{"formula": "Ba3Al2Ge3", "sg": "P-62m", "xc": "r2SCAN meta-GGA", "Al EFG V_zz [10²¹ V/m²]": 3.16, "η_Q(Al)": 0.00, "C_Q(²⁷Al) [MHz]": 11.20}